Simulation summary

At the HSE06-D3(BJ)//r2SCAN+rVV10 level, the etch step (*O)3Si(OH) + HF(g) + NH3(g) → (*O)2SiF(OH) + *OH + NH3(g) (HF breaking the Si-O back bond, with NH3 as the proton's relay) on α-quartz SiO2(10-10) with 7.6 vicinal silanols per nm² (1.31 nm² cell) (remark: r2SCAN+rVV10 missed its lab check on barriers; a higher saddle may lie on the way; a proton is already shared or passed in the adsorbed state) shows an intrinsic activation barrier (referenced to the adsorbed reactants) of 1.99 eV.
At the HSE06+D3(BJ)//r2SCAN+rVV10 level, Zn_2 on H-terminated Si(100)-(2×1), one H per dimer atom (most stable configuration found, no reaction with the surface) (remark: the same calculation in r2SCAN+rVV10 missed its lab check) shows a cluster binding energy per atom vs. separated adatoms on the surface (positive = bound) of -0.04 eV, an energy to remove one atom from the cluster as an isolated adatom of -0.07 eV and an average binding energy per atom of the supported cluster, free-atom reference (positive = bound) of 0.41 eV.
At the binary-encounter-Bethe (BEB) theory on Hartree-Fock orbitals with an ωB97M-V threshold level, gaseous SiH3(NC4H8) (name: (pyrrolidino)silane) (remark: this method missed its lab check) shows a σ_max (total electron-impact ionization) of 16.1 Å².
At the DFT-HSE06 level, a pair made of a nitrogen dopant on an oxygen site and a titanium dopant on an indium site in bixbyite In₂O₃ (Ia3̄) (charge +1, spin 1/2, on the In site with 6 O at a mean 2.19 Å, about C1 symmetry, nucleus: In with 5 O at 2.14 to 2.22 Å and 1 N at 2.21 Å, 2.21 Å from the atom with the most spin) (remark: this charge is never the stable one; the isotropic part lacks core polarization) shows a smallest-magnitude principal value of the ¹¹⁵In hyperfine tensor of -150 MHz, a ¹¹⁵In A-tensor principal component (middle in magnitude) of -151 MHz and a ¹¹⁵In HFC tensor principal value of greatest magnitude of -155 MHz.
According to PBEsol on HSE06 geometries, a pair made of a substitutional indium impurity and a vacancy in diamond-cubic Ge (at the measured lattice, charge -2, spin 1/2, about C2h symmetry, nucleus: Ge with 4 Ge at 2.44 to 2.45 Å, 4.13 Å from the atom with the most spin, mean of 4 alike, the higher in isotropic coupling's size of 2 such) (remark: probably depends on the cell's size; sensitive to the k-mesh; the isotropic part lacks core polarization) has an a_iso(⁷³Ge) of -2.68 MHz and a ⁷³Ge anisotropic hf coupling A_aniso (A∥ = A_iso + 2A_aniso) of -0.85 MHz.
At the DD-PBE0 on HSE06 geometries level, a cobalt dopant on a hafnium site in ordered Hf₀.₅Zr₀.₅O₂ (Pc) (polar orthorhombic phase, Hf and Zr in alternate (001) planes, charge 0, spin 5/2, about C1 symmetry, nucleus: Zr with 7 O at 2.05 to 2.29 Å, 3.65 Å from the atom with the most spin) (remark: hardly checked against measurements for such a metal; a lower, rearranged state exists; the isotropic part is numerically unsure by about 3 MHz; the isotropic part lacks core polarization) shows an isotropic ⁹¹Zr HFCC of -2.33 MHz.
At the r2SCAN-D4/SMD//B3LYP-D4 level, In-N bond breaking by OH⁻(aq) in InN modeled as an In(OH)₂(H₂O)-NHIn(OH)₂(H₂O) cluster (1 M etchant, +3 explicit H2O, hydrolytic cleavage) (remark: this method missed its lab check; includes the metal's uptake of water; the metal may hold too few waters; forms with a further bridge, which can be much lower, were left out) shows a Gibbs free energy of the reactant complex relative to the separated reactants at 25 °C of -63.5 kJ mol⁻¹, a relative free energy of the transition state with respect to the separated reactants, In-N scission and H transfer at 25 °C of -7.2 kJ mol⁻¹ and a relative free energy of the product complex (PC) at 25 °C, with the sum of the isolated reactants set to zero of -77.0 kJ mol⁻¹.
At the transition-state theory on ωB97M-V//r2SCAN+rVV10 level, the ligand transfer O* + CF4 → O-CF3* + F*, which hands F to a top Hf atom (originally bonded to 5 O) on clean amorphous HfO₂ surface (periodic surface cell, 1.19 nm² in area) (remark: not checked against measurements; a lower path may exist; one patch of a glass that a learned potential made) shows a common logarithm of the reaction frequency per free site in s⁻¹ at 150 °C, gas supplied at 1 Torr of -15.0, a common logarithm of the reaction frequency per free site in s⁻¹ at 250 °C, gas supplied at 1 Torr of -11.7, a common logarithm of the reaction frequency per free site in s⁻¹ at 350 °C, gas supplied at 1 Torr of -9.5, a common logarithm of the elementary-step rate constant in s⁻¹ at 150 °C, referenced to the adsorbed state of -9.8, a common logarithm of the elementary-step rate constant in s⁻¹ at 250 °C, referenced to the adsorbed state of -5.6 and a common logarithm of the elementary-step rate constant in s⁻¹ at 350 °C, referenced to the adsorbed state of -2.7.
At the r2SCAN on r2SCAN+rVV10 geometries level, intact adsorbed dicobalt hexacarbonyl tert-butylacetylene on clean C54-TiSi₂(001) slab (at a coverage of 0.64/nm²) (remark: the thin slab distorts; the surface is metastable, as it has a lower form; partly dissociated, with a bond stretched by over 18%) shows a work function Φ of the adsorbate/substrate system of 4.51 eV.
At the HSE06 ΔSCF on r2SCAN+rVV10 geometries level, an N atom (bonded to H, C and Si, and to Zr of the surface) of intact adsorbed SiH2(NHtBu)2 on clean (1̄11) face of ZrO₂ in the monoclinic phase (at a coverage of 0.75/nm²) (remark: not checked against measurements) shows a core-level N 1s binding-energy shift (relative to N bonded to H, C and Si in gaseous SiH2(NHtBu)2) of 0.08 eV.
At the LAK on r2SCAN geometries level, a Zn atom (bonded to 4 O; 3.98 Å from the defect) (the lower in coupling of 2 such) at an O vacancy holding one H (charge -1; as H on metal; the missing O was bonded to 1 Ga and 2 Zn; nearest metals Zn at 1.2 Å, Zn at 1.8 Å, Ga at 1.9 Å, Zn at 3.3 Å and Ga at 3.8 Å) in a-InGaZnO₄ at a low density of 5.53 g/cm³ (remark: such values missed their lab check; a learned potential made the glass; it may ionize in a larger cell; metals trap two of the electrons, and in HSE06 such forms are almost never as stable as charge +1) shows a ⁶⁷Zn quadrupole coupling constant (C_Q) of -21.4 MHz.
At the DFT-HSE06 level, Cu on Sn's site in rutile SnO2 (P42/mnm) (charge 0, spin 3/2, about C2v symmetry, nucleus: Cu with 6 O at 1.92 to 2.08 Å, part of the defect and with the most spin) (remark: transition-metal guests' couplings missed their lab check; the ground state is unsure; much of the isotropic part may be the PAW potential's error; the orbital term is left out, and may be large) shows an isotropic hyperfine coupling constant a_iso for ⁶³Cu of -202 MHz.